DFT results

## (100)-oriented tetragonal Ti2RhSi2 surface (space group P4/mbm, No. 127), slab thickness = 9.1 Å
r²SCAN+SOC results
electronic density of states near the Fermi level (within about 0.2 eV): 0.525 states/eV per atom

## RhPd4Ni4 (space group I4/mmm)
HSE12 results
electronic density of states near the Fermi level (within about 0.2 eV): 0.380 states/eV per atom
spin polarisation in the vicinity of the Fermi level: -53.89 %
largest local spin magnetic moment μ_spin: 1.292 Bohr magnetons

## (110)-oriented tetragonal Sc5SiS4 surface (space group I4/m, No. 87), slab thickness = 5.8 Å
PBEsol results
electronic density of states near the Fermi level (within about 0.2 eV): 0.457 states/eV per atom

## orthorhombic HfGe2 (space group Cmcm, No. 63)
PBEsol results
electronic density of states near the Fermi level (within about 0.2 eV): 0.278 states/eV per atom

## hexagonal CaCuIn (space group P-62m, No. 189)
r²SCAN+SOC results
electronic density of states near the Fermi level (within about 0.2 eV): 0.518 states/eV per atom

## hexagonal Pd3Ni (space group P63/mmc, No. 194)
PBEsol+SOC results
electronic density of states near the Fermi level (within about 0.2 eV): 2.006 states/eV per atom
largest local spin magnetic moment μ_spin: 0.889 Bohr magnetons
maximum absolute site-resolved orbital moment m_orb: 0.103 Bohr magnetons

## Zr3CoNi2Al3, film, in (10-10) orientation,, thickness ≈ 12 Å, indices referred to the ordered cell, Pt substituted for the outermost Ni
LDA results
electronic density of states near the Fermi level (within about 0.2 eV): 0.809 states/eV per atom

## tetragonal Sr4Ag (space group I4/m, No. 87)
PBEsol results
electronic density of states near the Fermi level (within about 0.2 eV): 1.255 states/eV per atom